Ge segregated at the Σ5 (310)[001] symmetric tilt grain boundary in fcc Ir (substituting on the most compressed Ir site, one solute atom per 0.94 nm²) was studied in DFT (r2SCAN) (remark: this method missed its lab check), where its segregation energy from a substitutional site in bulk Ir (negative if bound) equals -0.11 eV. Within DFT (r2SCAN), Ru at the coincidence interface of Ir(111) with TiN(001) (one solute atom per 1.02 nm², matched at 16:11 surface cells, rotated by 4.3°, TiN strained by 3.6% and 0.3%) (remark: not checked against measurements; an idealized interface, with no sites tried inside the TiN) is found to have a segregation energy from a substitutional site in bulk Ir (negative if bound) (most stable site) of 0.01 eV.